VAgK$_2$Se$_4$ (#70), substitutional Cl impurity at the Se site, 1/16 substitution | optB88-vdW | net spin moment of the cell: 1 μB | largest spin moment on one atom: 0.986 μB
Ni$_6$Pt (#148) | DFT-HSE06 | calculated band gap: 0.00 eV
Cu$_7$Ag$_2$(110) (#139), 5.8 Å thin film | SevenNet-0 (machine-learned potential) | surface energy: 1.20 J/m2
Ni$_7$PdFe$_4$(001) (#2), 12.3 Å thin film | EAM (force field) | surface energy: 1.55 J/m2
hexagonal WSi2 (P6222), Pd substituting for Si, 1 in 18 | DFT-HSE06 | calculated gap between filled and empty levels: 0.000 eV
Al$_2$CoFe$_4$(0001) (#166), 11.5 Å thin film | vdW-DF2 | surface energy: 2.19 J/m2
Lu2Cu2In (P4/mbm), (101) surface, 9.8 Å film | DFT-HSE06 | calculated band gap: 0.00 eV
Ga$_4$AuPd$_3$Sr$_2$ (#115) | rVV10 | density of states within about 0.4 eV of the Fermi level: 0.510 states/eV per atom